Relaxed structures from a DFT study of In on Al's site near the interface of amorphous Al2O3 on bixbyite In2O3(001)

They can include metastable forms and reference structures, such as a clean host or a free molecule. Learned potentials proposed many of the starting structures, and made any amorphous part.

A periodic cell (Al43In49O138), relaxed in r2SCAN:
230
Lattice="10.1571 0 0 0 10.1571 0 0 0 26.5713" pbc="T T T"
O 6.482 4.037 0.122
O 1.95 4.511 0.258
O 3.876 9.478 0.34
In 2.678 7.769 0.944
In 7.868 2.696 1.113
In 0.079 4.963 1.073
In 7.594 7.757 1.14
In 0.207 9.829 1.056
In 5.285 0.574 1.242
In 2.698 2.788 1.229
In 5.34 5.436 1.26
O 9.31 1.239 2.082
O 1.2 6.436 2.129
O 6.302 9.097 2.129
O 4.196 4.031 2.221
O 4.003 6.792 2.334
O 1.718 9.166 2.399
O 3.658 1.337 2.536
O 8.737 4.132 2.474
O 6.792 6.336 2.52
O 9.072 8.657 2.462
O 6.502 1.739 2.619
O 1.366 3.634 2.675
In 7.824 0.118 3.312
In 2.654 5.242 3.306
In 0.481 7.757 3.638
In 9.976 2.666 3.669
In 5.521 7.753 3.663
In 4.915 2.673 3.753
In 2.666 0.145 3.977
In 7.792 5.216 4.051
O 4.004 8.717 4.743
O 1.35 1.692 4.815
O 6.446 3.669 4.813
O 9.111 6.797 4.785
O 6.796 9.18 4.841
O 8.745 1.259 4.854
O 3.658 4.132 4.894
O 1.731 6.348 4.869
O 9.21 4.019 5.248
O 6.323 6.428 5.228
O 1.256 9.098 5.195
O 4.101 1.324 5.263
In 0.158 0.481 6.205
In 2.688 2.692 6.206
In 7.783 2.681 6.216
In 5.226 4.885 6.227
In 0.164 5.571 6.207
In 2.676 7.765 6.203
In 7.764 7.764 6.193
In 5.233 9.954 6.19
O 6.345 1.345 7.162
O 1.273 4.031 7.186
O 4.103 6.425 7.174
O 9.195 9.098 7.153
O 6.805 4.107 7.538
O 8.741 6.341 7.534
O 3.652 9.19 7.522
O 1.728 1.263 7.561
O 9.124 1.706 7.624
O 1.348 6.798 7.636
O 6.421 8.736 7.601
O 4.031 3.644 7.655
In 7.765 0.141 8.38
In 2.691 5.221 8.413
In 0.514 2.679 8.742
In 4.886 7.773 8.724
In 9.958 7.762 8.744
In 5.577 2.681 8.753
In 2.691 0.15 9.083
In 7.783 5.221 9.071
O 9.13 3.64 9.832
O 6.435 6.797 9.799
O 6.797 1.251 9.915
O 4.024 1.716 9.915
O 3.661 6.355 9.929
O 1.343 8.742 9.861
O 8.735 9.186 9.908
O 1.735 4.094 9.964
O 1.264 1.343 10.34
O 6.38 4.028 10.278
O 9.209 6.405 10.316
O 4.104 9.136 10.281
In 7.798 2.659 11.232
In 5.251 5.568 11.238
In 2.716 7.8 11.248
In 5.2 0.519 11.31
In 2.69 2.656 11.341
In 0.163 4.847 11.274
In 7.744 7.757 11.262
In 0.132 9.97 11.273
O 4.149 4.008 12.164
O 1.316 6.391 12.233
O 6.299 9.11 12.155
O 9.195 1.332 12.348
O 6.427 1.802 12.624
O 8.79 4.024 12.578
O 6.781 6.311 12.554
O 9.12 8.747 12.611
O 1.731 9.18 12.635
O 4.04 6.86 12.658
O 3.625 1.283 12.844
O 1.369 3.623 12.756
In 7.687 0.117 13.391
In 2.751 5.251 13.363
In 0.502 7.72 13.689
In 4.912 2.706 13.876
In 10.011 2.663 13.905
In 5.497 7.751 13.871
In 7.826 5.149 14.021
In 2.562 0.046 14.298
O 9.149 6.641 14.529
O 3.861 4.291 14.817
O 6.926 8.961 14.774
O 4.151 9.034 15.01
O 1.062 1.365 15.09
O 6.656 3.577 15.075
O 8.675 1.071 15.197
O 5.822 1.238 15.228
O 2.16 6.307 15.226
O 6.274 6.194 15.252
O 9.218 3.945 15.392
O 1.021 8.855 15.445
Al 7.287 2.021 15.778
In 8.09 7.755 15.879
Al 4.791 0.129 16.101
Al 10.104 0.156 16.129
O 3.355 1.179 16.249
O 1.571 3.857 16.347
Al 6.043 4.78 16.261
Al 3.023 4.944 16.272
Al 1.573 7.285 16.645
Al 1.914 2.087 16.716
Al 10.144 4.709 16.673
O 4.63 4.166 17.131
O 10.139 6.476 17.07
O 9.128 9.127 17.081
O 7.448 4.903 17.433
O 0.645 1.081 17.547
O 6.922 7.562 17.511
O 7.292 2.083 17.552
O 5.533 9.909 17.634
O 2.728 6.083 17.656
O 1.414 8.447 18.053
O 9.759 3.933 18.317
O 2.45 2.818 18.445
Al 7.99 3.478 18.438
Al 7.522 6.305 18.532
Al 9.823 8.197 18.463
Al 4.173 3.243 18.558
Al 6.506 0.837 18.716
Al 5.806 8.32 18.675
O 4.096 7.946 18.998
Al 0.76 0.727 19.292
Al 1.089 3.605 19.348
O 5.018 1.861 19.393
Al 3.266 6.188 19.405
Al 2.568 8.701 19.366
O 8.906 6.95 19.492
O 6.218 6.665 19.604
O 6.934 3.961 19.748
O 4.272 4.591 19.674
O 6.778 9.461 19.665
O 9.748 9.567 19.697
O 2.465 0.268 19.753
O 7.732 1.496 20.031
O 0.314 2.211 20.186
O 1.869 4.89 20.271
O 2.065 7.33 20.337
Al 5.913 5.335 20.689
Al 8.212 9.859 20.705
Al 3.933 1.027 20.775
Al 6.474 2.589 20.918
O 4.235 6.234 21.29
Al 8.546 6.783 21.3
Al 3.669 4.26 21.445
O 3.088 2.486 21.515
Al 9.243 2.282 21.559
O 5.536 1.227 21.734
Al 1.643 6.175 21.679
O 5.426 3.939 21.814
O 7.305 5.667 21.816
O 7.888 8.377 21.826
O 3.732 9.496 21.78
O 9.135 0.563 22.049
O 10.036 6.115 22.034
O 7.741 2.953 22.117
Al 3.969 7.721 22.221
O 0.129 3.39 22.516
O 2.465 4.675 22.723
Al 1.807 2.852 22.817
O 1.476 0.97 22.933
O 2.378 7.366 22.892
Al 6.937 4.226 23.119
Al 2.921 0.001 23.203
Al 10.147 0.083 23.408
Al 9.938 4.947 23.426
Al 6.931 8.288 23.364
Al 5.727 1.188 23.48
O 5.208 7.738 23.509
O 0.093 8.578 23.96
O 6.89 10.019 23.992
O 4.101 0.927 24.118
O 6.163 2.725 24.177
O 8.425 4.652 24.209
O 6.111 5.379 24.198
O 7.938 7.361 24.45
O 1.651 3.137 24.602
O 0.838 5.874 24.582
Al 1.744 7.72 24.564
O 2.478 9.37 24.665
O 9.489 1.055 24.797
Al 4.822 6.366 24.901
Al 2.314 4.86 25.138
O 4.094 4.592 25.307
Al 7.478 5.782 25.289
Al 7.92 0.353 25.381
Al 9.438 7.766 25.396
O 3.131 6.827 25.463
Al 0.465 2.251 25.583
Al 5.263 3.285 25.576
Al 3.229 0.484 25.75
O 6.013 6.743 26.301
O 0.869 8.075 26.326
O 8.602 9.145 26.309
O 4.222 2.016 26.43
O 1.594 1.174 26.536
O 6.942 1.175 26.523
O 9.587 3.228 26.562
O 8.786 6.338 26.556

A periodic cell (Al43In49O138, charge +1, net moment 1 μB), relaxed in r2SCAN:
230
Lattice="10.1571 0 0 0 10.1571 0 0 0 26.5713" pbc="T T T"
O 6.675 4.113 0.069
O 2.101 4.526 0.165
O 3.89 9.346 0.32
In 0.168 4.943 1.002
In 2.627 7.712 0.963
In 0.205 9.784 1.066
In 7.94 2.703 1.167
In 2.738 2.758 1.186
In 5.293 5.399 1.181
In 7.614 7.71 1.183
In 5.257 0.494 1.291
O 9.317 1.218 2.07
O 1.207 6.402 2.114
O 6.322 9.069 2.137
O 4.247 3.967 2.194
O 3.992 6.743 2.31
O 1.719 9.127 2.404
O 3.663 1.297 2.541
O 8.809 4.145 2.474
O 6.757 6.279 2.497
O 9.086 8.633 2.47
O 6.521 1.71 2.592
O 1.398 3.616 2.598
In 7.843 0.104 3.334
In 2.68 5.206 3.305
In 10.018 2.674 3.672
In 0.498 7.731 3.655
In 5.522 7.712 3.665
In 4.942 2.647 3.758
In 2.673 0.127 3.99
In 7.81 5.205 4.04
O 4.018 8.698 4.731
O 8.775 1.263 4.845
O 1.376 1.698 4.809
O 6.472 3.655 4.804
O 9.121 6.788 4.782
O 6.805 9.163 4.835
O 3.683 4.116 4.878
O 1.75 6.334 4.856
O 9.239 4.017 5.243
O 6.346 6.416 5.22
O 1.27 9.094 5.198
O 4.118 1.312 5.261
In 0.18 0.486 6.213
In 2.715 2.69 6.216
In 7.809 2.685 6.22
In 5.25 4.881 6.226
In 0.181 5.568 6.217
In 2.697 7.76 6.206
In 7.781 7.762 6.199
In 5.254 9.95 6.193
O 9.211 9.106 7.149
O 6.366 1.351 7.154
O 1.303 4.037 7.192
O 4.128 6.427 7.171
O 6.833 4.118 7.538
O 8.764 6.351 7.535
O 3.67 9.196 7.518
O 1.748 1.271 7.561
O 9.15 1.717 7.624
O 4.056 3.651 7.648
O 1.368 6.803 7.632
O 6.441 8.742 7.599
In 7.784 0.153 8.381
In 2.719 5.232 8.419
In 4.903 7.787 8.728
In 9.983 7.78 8.744
In 0.535 2.696 8.751
In 5.606 2.699 8.755
In 2.717 0.173 9.086
In 7.804 5.243 9.078
O 9.159 3.672 9.838
O 6.46 6.822 9.802
O 6.829 1.281 9.908
O 4.045 1.752 9.923
O 3.683 6.375 9.936
O 1.364 8.767 9.857
O 8.763 9.21 9.909
O 1.759 4.12 9.977
O 1.292 1.371 10.343
O 6.397 4.057 10.286
O 9.237 6.433 10.317
O 4.125 9.163 10.279
In 7.834 2.698 11.232
In 2.729 7.83 11.249
In 5.225 0.552 11.3
In 0.199 4.888 11.286
In 5.284 5.607 11.251
In 7.77 7.788 11.261
In 0.154 10 11.274
In 2.708 2.693 11.355
O 6.324 9.146 12.143
O 4.165 4.06 12.2
O 9.232 1.377 12.349
O 1.34 6.432 12.258
O 6.453 1.839 12.6
O 8.831 4.069 12.594
O 6.819 6.352 12.562
O 9.136 8.778 12.626
O 1.746 9.223 12.633
O 4.061 6.907 12.658
O 1.423 3.677 12.801
O 3.644 1.346 12.857
In 7.716 0.169 13.372
In 2.789 5.311 13.41
In 0.523 7.765 13.71
In 4.958 2.786 13.835
In 10.033 2.722 13.924
In 5.497 7.823 13.857
In 7.886 5.216 14.043
In 2.547 0.12 14.291
O 9.193 6.699 14.616
O 6.889 9.068 14.766
O 4.077 4.51 14.88
O 6.71 3.641 15.025
O 4.144 9.127 15.009
O 1.069 1.433 15.12
O 8.682 1.124 15.19
O 5.817 1.357 15.204
O 2.149 6.348 15.244
O 6.311 6.286 15.246
O 9.285 4.015 15.434
O 1.054 8.923 15.447
Al 7.306 2.088 15.772
In 8.019 7.825 15.85
Al 10.102 0.2 16.136
Al 4.777 0.258 16.057
Al 5.934 4.809 16.149
O 3.349 1.278 16.296
Al 3.092 5.037 16.318
O 1.649 3.948 16.395
Al 0.05 4.786 16.721
Al 1.649 7.384 16.654
Al 1.895 2.154 16.767
O 9.111 9.145 17.05
O 4.63 4.166 17.192
O 0.092 6.542 17.186
O 7.388 4.954 17.369
O 7.331 2.158 17.547
O 6.856 7.657 17.495
O 0.602 1.137 17.563
O 2.984 6.281 17.628
O 5.594 10.077 17.552
O 1.386 8.553 18.03
Al 7.982 3.589 18.4
O 9.769 4.013 18.367
Al 9.786 8.149 18.398
O 2.385 2.858 18.521
Al 7.307 6.322 18.475
Al 5.78 8.561 18.523
Al 4.115 3.263 18.602
Al 6.531 0.942 18.707
O 4.132 8.257 19.008
Al 0.691 0.735 19.3
Al 3.788 6.427 19.317
Al 2.514 8.764 19.34
O 4.997 1.89 19.412
O 5.817 6.486 19.353
Al 1.049 3.611 19.477
O 8.689 6.954 19.46
O 6.765 9.506 19.622
O 6.901 3.993 19.733
O 4.137 4.584 19.749
O 9.709 9.53 19.69
O 2.39 0.304 19.789
O 7.7 1.508 20.045
O 0.24 2.202 20.23
O 2.152 7.26 20.166
O 1.747 4.716 20.674
Al 5.828 5.283 20.678
Al 8.181 9.895 20.683
Al 3.894 1.026 20.777
Al 6.453 2.59 20.908
O 4.285 6.295 21.296
Al 8.43 6.812 21.268
Al 3.557 4.242 21.51
Al 1.481 6.308 21.475
Al 9.245 2.307 21.636
O 3.046 2.43 21.557
O 5.52 1.206 21.728
O 5.382 3.913 21.814
O 7.149 5.759 21.804
O 7.833 8.417 21.809
O 3.679 9.484 21.779
O 9.921 6.149 21.985
O 9.082 0.575 22.073
O 7.731 3.027 22.09
Al 3.912 7.73 22.214
O 0.149 3.379 22.639
O 2.274 7.309 22.776
Al 1.846 2.791 22.929
O 1.427 0.916 22.977
Al 6.807 4.212 23.108
O 2.761 4.462 23.1
Al 2.879 10.13 23.205
Al 10.09 0.051 23.418
Al 9.847 4.963 23.406
Al 6.933 8.326 23.356
Al 5.679 1.159 23.463
O 5.186 7.826 23.504
O 0.024 8.537 23.958
O 6.867 10.027 24.016
O 4.073 0.866 24.137
O 6.151 2.697 24.146
O 8.289 4.694 24.157
O 5.884 5.333 24.269
O 0.818 5.8 24.524
O 7.837 7.32 24.464
Al 1.68 7.604 24.504
O 2.494 9.236 24.628
O 1.714 2.974 24.707
O 9.459 1.021 24.825
Al 4.879 6.662 24.885
Al 2.434 4.762 24.954
O 3.15 6.67 25.286
Al 7.875 0.382 25.405
Al 7.399 5.69 25.382
Al 9.361 7.751 25.396
Al 0.479 2.154 25.613
O 4.265 4.386 25.603
Al 5.498 3.016 25.737
Al 3.218 0.363 25.751
O 5.999 6.798 26.315
O 0.85 7.994 26.294
O 8.545 9.154 26.328
O 6.856 1.345 26.438
O 4.252 1.873 26.476
O 8.772 6.316 26.547
O 1.595 1.052 26.56
O 9.648 3.209 26.56

A periodic cell (Al43In49O138, charge +2), relaxed in r2SCAN:
230
Lattice="10.1571 0 0 0 10.1571 0 0 0 26.5713" pbc="T T T"
O 9.709 3.26 0.027
O 2.779 4.4 0.032
O 6.616 4.051 0.137
O 3.898 9.307 0.31
In 2.64 7.711 0.961
In 10.135 4.991 1.086
In 0.2 9.764 1.061
In 7.93 2.664 1.184
In 5.314 5.371 1.231
In 7.581 7.71 1.175
In 5.274 0.439 1.307
In 2.766 2.592 1.28
O 1.228 6.34 2.019
O 9.327 1.208 2.057
O 4.261 3.904 2.241
O 6.32 9.04 2.165
O 3.988 6.709 2.311
O 1.368 3.635 2.44
O 1.718 9.092 2.4
O 8.762 4.12 2.501
O 6.774 6.269 2.517
O 9.091 8.607 2.457
O 3.699 1.206 2.583
O 6.533 1.667 2.605
In 2.707 5.162 3.299
In 7.858 0.074 3.36
In 0.503 7.705 3.645
In 10.029 2.658 3.666
In 5.53 7.685 3.697
In 4.97 2.606 3.801
In 2.68 0.08 4.031
In 7.798 5.197 4.087
O 4.021 8.665 4.741
O 8.796 1.251 4.84
O 1.398 1.702 4.769
O 6.482 3.635 4.825
O 1.747 6.315 4.804
O 9.129 6.774 4.776
O 6.811 9.141 4.847
O 3.68 4.09 4.889
O 9.26 3.998 5.228
O 6.349 6.398 5.243
O 1.265 9.073 5.197
O 4.12 1.285 5.281
In 0.187 0.475 6.22
In 2.721 2.674 6.235
In 7.825 2.672 6.24
In 0.188 5.552 6.223
In 2.701 7.735 6.214
In 7.792 7.751 6.221
In 5.264 9.933 6.221
In 5.252 4.862 6.254
O 6.378 1.34 7.155
O 1.309 4.023 7.191
O 4.128 6.412 7.172
O 9.219 9.095 7.15
O 1.75 1.254 7.547
O 6.846 4.107 7.542
O 8.774 6.333 7.53
O 3.669 9.18 7.517
O 9.163 1.705 7.623
O 1.37 6.786 7.615
O 6.448 8.729 7.609
O 4.064 3.636 7.657
In 7.791 0.144 8.396
In 2.724 5.22 8.433
In 4.906 7.777 8.742
In 0.54 2.687 8.762
In 5.615 2.689 8.771
In 9.993 7.769 8.752
In 2.723 0.164 9.091
In 7.81 5.237 9.089
O 9.163 3.666 9.838
O 6.468 6.814 9.802
O 6.836 1.275 9.911
O 4.048 1.744 9.922
O 3.688 6.369 9.937
O 1.373 8.757 9.85
O 8.774 9.201 9.91
O 1.761 4.11 9.977
O 1.3 1.363 10.336
O 6.401 4.052 10.289
O 9.244 6.426 10.313
O 4.132 9.158 10.278
In 7.841 2.696 11.239
In 5.226 0.548 11.309
In 0.205 4.885 11.292
In 5.292 5.604 11.261
In 2.735 7.829 11.254
In 7.776 7.785 11.267
In 0.16 9.996 11.279
In 2.714 2.687 11.361
O 6.33 9.144 12.142
O 4.168 4.059 12.203
O 9.241 1.377 12.346
O 1.344 6.433 12.255
O 6.457 1.838 12.598
O 8.836 4.071 12.595
O 6.829 6.35 12.561
O 9.141 8.777 12.628
O 1.752 9.224 12.629
O 4.069 6.909 12.656
O 1.43 3.678 12.8
O 3.652 1.346 12.855
In 7.722 0.174 13.373
In 2.795 5.315 13.408
In 0.529 7.764 13.712
In 4.967 2.793 13.835
In 10.035 2.727 13.925
In 5.497 7.835 13.859
In 7.896 5.224 14.046
In 2.549 0.125 14.289
O 9.201 6.704 14.627
O 6.886 9.085 14.767
O 4.1 4.54 14.881
O 6.715 3.655 15.02
O 4.147 9.141 15.015
O 1.075 1.442 15.114
O 8.687 1.138 15.188
O 5.827 1.376 15.207
O 6.318 6.307 15.241
O 2.144 6.359 15.234
O 9.286 4.02 15.439
O 1.058 8.933 15.441
Al 7.317 2.108 15.775
In 8.014 7.837 15.844
Al 10.103 0.21 16.13
Al 4.781 0.28 16.053
Al 5.915 4.825 16.126
O 3.356 1.302 16.293
Al 3.095 5.055 16.314
O 1.654 3.965 16.391
Al 1.655 7.405 16.643
Al 0.055 4.806 16.714
Al 1.894 2.167 16.756
O 9.112 9.155 17.044
O 4.627 4.179 17.187
O 0.102 6.56 17.191
O 7.373 4.978 17.364
O 6.841 7.686 17.49
O 0.6 1.152 17.553
O 7.347 2.179 17.557
O 2.998 6.31 17.614
O 5.594 10.119 17.555
O 1.389 8.578 18.017
Al 7.98 3.626 18.392
O 9.767 4.037 18.362
Al 9.792 8.156 18.384
O 2.381 2.866 18.518
Al 7.293 6.349 18.462
Al 5.78 8.606 18.511
Al 4.111 3.272 18.586
Al 6.543 0.975 18.71
O 4.141 8.283 19.011
Al 0.688 0.747 19.285
Al 3.806 6.447 19.297
Al 2.517 8.784 19.322
O 5.005 1.916 19.419
O 5.811 6.493 19.354
Al 1.039 3.618 19.463
O 8.68 6.968 19.452
O 6.773 9.538 19.616
O 6.911 4.003 19.746
O 4.132 4.596 19.731
O 9.713 9.539 19.686
O 2.39 0.321 19.78
O 7.713 1.533 20.084
O 0.23 2.21 20.218
O 2.152 7.281 20.15
O 1.735 4.728 20.665
Al 5.827 5.295 20.676
Al 8.189 9.901 20.676
Al 3.879 1.041 20.76
Al 6.427 2.609 20.917
O 4.271 6.301 21.291
Al 8.413 6.822 21.253
Al 1.455 6.328 21.435
O 3.022 2.439 21.546
Al 3.54 4.256 21.466
Al 9.179 2.312 21.587
O 5.491 1.22 21.731
O 5.357 3.931 21.812
O 7.139 5.775 21.81
O 7.827 8.43 21.8
O 3.654 9.493 21.775
O 9.905 6.164 21.985
O 9.08 0.585 22.074
O 7.681 3.022 22.14
Al 3.887 7.738 22.196
O 0.113 3.384 22.602
O 2.243 7.305 22.761
Al 1.806 2.798 22.896
O 1.422 0.944 23.023
Al 6.757 4.242 23.13
O 2.761 4.463 23.064
Al 2.875 10.147 23.199
Al 6.912 8.352 23.331
Al 10.076 0.081 23.419
Al 9.809 4.955 23.379
Al 5.66 1.188 23.459
O 5.167 7.853 23.493
O 0.021 8.564 23.963
O 6.854 10.053 24.007
O 4.061 0.873 24.147
O 6.066 2.727 24.185
O 8.275 4.705 24.169
O 5.874 5.346 24.3
O 0.791 5.782 24.538
O 7.826 7.369 24.461
Al 1.665 7.629 24.48
O 2.502 9.229 24.617
O 1.654 3.062 24.696
O 9.448 1.047 24.845
Al 2.382 4.826 24.79
Al 4.881 6.679 24.864
O 3.131 6.635 25.215
Al 7.366 5.756 25.316
Al 7.864 0.386 25.393
Al 9.348 7.784 25.39
Al 0.481 2.172 25.611
Al 3.234 0.331 25.739
Al 5.491 2.942 25.814
O 4.096 4.386 25.84
O 5.98 6.799 26.333
O 0.847 7.994 26.284
O 8.535 9.169 26.333
O 6.844 1.344 26.433
O 1.607 1.06 26.549
O 4.253 1.8 26.508
O 8.739 6.33 26.536

A periodic cell (Al43In49O138), relaxed in HSE06:
230
Lattice="10.1571 0 0 0 10.1571 0 0 0 26.5713" pbc="T T T"
O 9.572 3.23 0.004
O 6.435 4.004 0.175
O 1.932 4.488 0.259
O 3.865 9.495 0.359
In 2.677 7.782 0.955
In 7.859 2.693 1.124
In 0.077 4.956 1.087
In 0.205 9.839 1.076
In 5.284 0.577 1.25
In 2.701 2.791 1.246
In 7.603 7.763 1.155
In 5.348 5.44 1.281
O 9.305 1.242 2.098
O 1.194 6.431 2.138
O 6.305 9.097 2.134
O 4.184 4.046 2.239
O 4.002 6.796 2.337
O 1.711 9.169 2.411
O 3.658 1.344 2.55
O 8.735 4.132 2.483
O 6.794 6.346 2.531
O 9.072 8.667 2.477
O 6.492 1.731 2.631
O 1.366 3.635 2.687
In 7.82 0.125 3.323
In 2.649 5.244 3.316
In 0.481 7.757 3.645
In 9.976 2.669 3.679
In 5.522 7.763 3.67
In 4.912 2.68 3.761
In 2.666 0.15 3.987
In 7.794 5.22 4.06
O 4.007 8.724 4.749
O 1.35 1.692 4.825
O 6.444 3.676 4.818
O 9.112 6.798 4.793
O 6.793 9.184 4.847
O 8.748 1.267 4.86
O 3.659 4.133 4.905
O 1.73 6.355 4.873
O 6.325 6.433 5.231
O 1.259 9.103 5.198
O 4.102 1.329 5.27
O 9.208 4.026 5.253
In 0.159 0.486 6.209
In 2.69 2.696 6.214
In 7.782 2.687 6.219
In 5.226 4.892 6.23
In 0.164 5.576 6.212
In 2.677 7.77 6.206
In 7.763 7.77 6.197
In 5.233 9.961 6.196
O 6.349 1.351 7.165
O 1.277 4.038 7.191
O 4.101 6.429 7.178
O 9.193 9.106 7.153
O 6.804 4.113 7.539
O 8.743 6.351 7.537
O 3.654 9.193 7.525
O 1.726 1.271 7.568
O 9.127 1.711 7.622
O 1.346 6.802 7.634
O 6.419 8.746 7.602
O 4.033 3.653 7.659
In 7.766 0.149 8.379
In 2.691 5.228 8.414
In 0.513 2.687 8.743
In 4.884 7.78 8.725
In 9.958 7.769 8.742
In 5.579 2.69 8.752
In 2.691 0.156 9.084
In 7.783 5.229 9.07
O 9.131 3.649 9.832
O 6.432 6.8 9.796
O 6.801 1.268 9.91
O 4.028 1.72 9.916
O 3.661 6.365 9.928
O 1.342 8.749 9.862
O 8.739 9.192 9.898
O 1.73 4.102 9.961
O 1.269 1.35 10.337
O 6.382 4.039 10.273
O 9.208 6.411 10.311
O 4.098 9.143 10.28
In 7.795 2.673 11.232
In 5.251 5.576 11.235
In 2.714 7.806 11.249
In 5.203 0.527 11.3
In 2.693 2.667 11.336
In 0.164 4.856 11.271
In 7.742 7.765 11.252
In 0.133 9.981 11.264
O 6.308 9.125 12.137
O 4.145 4.022 12.16
O 1.316 6.397 12.246
O 9.192 1.342 12.344
O 6.78 6.321 12.546
O 6.426 1.805 12.617
O 8.789 4.038 12.573
O 9.12 8.76 12.59
O 1.726 9.185 12.632
O 1.369 3.632 12.746
O 4.04 6.865 12.654
O 3.625 1.297 12.84
In 7.69 0.124 13.376
In 2.755 5.257 13.367
In 0.485 7.736 13.679
In 4.913 2.708 13.869
In 10.015 2.672 13.895
In 5.499 7.756 13.857
In 7.835 5.165 14.019
In 2.563 0.05 14.29
O 9.129 6.676 14.527
O 6.925 8.966 14.746
O 3.861 4.284 14.812
O 4.16 9.052 14.986
O 1.055 1.363 15.078
O 6.668 3.581 15.072
O 8.668 1.073 15.194
O 5.811 1.256 15.232
O 6.274 6.194 15.243
O 2.169 6.293 15.234
O 9.238 3.965 15.368
O 1.024 8.852 15.431
Al 7.282 2.021 15.78
In 8.068 7.775 15.876
Al 4.787 0.135 16.095
Al 10.111 0.153 16.119
O 3.343 1.168 16.236
Al 6.042 4.78 16.252
Al 3.025 4.937 16.273
O 1.575 3.849 16.352
Al 1.57 7.266 16.648
Al 1.914 2.081 16.712
Al 10.151 4.704 16.669
O 4.63 4.165 17.128
O 10.144 6.462 17.067
O 9.136 9.12 17.066
O 7.439 4.907 17.434
O 0.652 1.072 17.541
O 6.92 7.566 17.51
O 7.291 2.086 17.556
O 5.531 9.916 17.629
O 2.733 6.079 17.658
O 1.412 8.435 18.053
O 9.754 3.928 18.308
O 2.451 2.812 18.443
Al 7.983 3.485 18.434
Al 7.519 6.31 18.53
Al 9.82 8.201 18.457
Al 4.17 3.248 18.56
Al 6.497 0.844 18.721
Al 5.803 8.325 18.675
O 4.095 7.95 18.997
Al 0.76 0.728 19.287
Al 1.088 3.604 19.34
O 5.011 1.864 19.395
Al 3.264 6.189 19.407
Al 2.565 8.697 19.364
O 8.901 6.957 19.488
O 6.217 6.667 19.602
O 4.273 4.594 19.674
O 6.776 9.468 19.659
O 9.743 9.573 19.685
O 2.459 0.261 19.757
O 6.936 3.961 19.752
O 7.724 1.496 20.044
O 0.306 2.213 20.176
O 1.868 4.893 20.255
O 2.073 7.332 20.343
Al 5.912 5.338 20.689
Al 8.211 9.864 20.7
Al 3.925 1.033 20.782
Al 6.468 2.596 20.925
O 4.229 6.236 21.287
Al 8.543 6.788 21.299
Al 3.664 4.263 21.437
O 3.08 2.49 21.515
Al 9.233 2.282 21.553
O 5.524 1.24 21.741
Al 1.648 6.173 21.679
O 5.423 3.947 21.814
O 7.304 5.672 21.814
O 7.883 8.383 21.824
O 3.727 9.504 21.791
O 9.143 0.563 22.046
O 10.037 6.122 22.029
O 7.734 2.954 22.126
Al 3.963 7.723 22.223
O 0.118 3.394 22.504
O 2.451 4.675 22.703
Al 1.795 2.86 22.811
O 1.477 0.979 22.945
O 2.38 7.364 22.9
Al 6.94 4.236 23.125
Al 2.923 0.011 23.214
Al 10.148 0.096 23.416
Al 9.95 4.954 23.421
Al 6.925 8.307 23.362
Al 5.72 1.204 23.487
O 5.21 7.737 23.505
O 0.101 8.593 23.974
O 6.885 10.035 23.996
O 4.099 0.936 24.131
O 6.155 2.738 24.189
O 8.431 4.683 24.203
O 6.119 5.386 24.212
O 7.94 7.401 24.456
O 1.626 3.152 24.594
O 0.85 5.88 24.579
Al 1.75 7.724 24.573
O 2.486 9.375 24.673
O 9.483 1.065 24.802
Al 4.821 6.362 24.914
Al 2.303 4.858 25.149
O 4.083 4.597 25.291
Al 7.49 5.828 25.271
Al 7.918 0.36 25.388
Al 9.444 7.795 25.41
O 3.135 6.837 25.486
Al 0.457 2.263 25.593
Al 5.25 3.291 25.587
Al 3.222 0.493 25.761
O 6.018 6.732 26.311
O 0.874 8.09 26.339
O 8.607 9.162 26.328
O 4.208 2.021 26.441
O 1.583 1.186 26.545
O 6.94 1.171 26.537
O 8.787 6.359 26.557
